First-principles data

formula & case & theory & remark & result \\
\hline
α-cristobalite SiO2(101) with 4.9 single silanols per nm² & band of the Si-O stretch of OH bonded to Si (mixed with the motion of the slab's own bonds; the higher in wavenumber of 2 such; 2 modes per cell) at the reacting site before the step O-HfCl3* + N2H4 → O-HfCl2(NHNH2)* + HCl (earlier: HfCl4 binds at O-H and loses Cl as HCl), 1.6 nm² cell & PBEsol & not checked against measurements; rough, from few k-points & infrared intensity (per cell, summed over both in-plane directions) 170 km/mol \\
adsorbate-free Si(001)-(2x1) & band of the Si-H stretch of SiH2 bonded to two Si (2 modes per cell) at the reacting site after the step Si2H6(g) → Si2H5* + H* (at the two atoms of one dimer (bare Si and bare Si)), in-plane cell area of 2.4 nm² & r2SCAN+rVV10 & not checked against measurements; the product may have lower forms & infrared intensity (per cell, field normal to the surface) 12 km/mol \\